| Formula | System | Theory | Remark | Fermi level above the amorphous SiO2 VBM at which charge states -2 and -3 have equal formation energy [eV] | EC − Et (-2/-3, a-SiO2) [eV] |
|---|---|---|---|---|---|
| a Si vacancy near the interface of SiO2 on the polar faces of 4H-SiC (model 4) | 6.4 Å into the 4H-SiC from interface 2, the C face, (000-1), of 4H-SiC against SiO2, at a site bonded to 4 C | HSE06 | one site in one model; this method missed its lab check | 5.35 | 2.12 |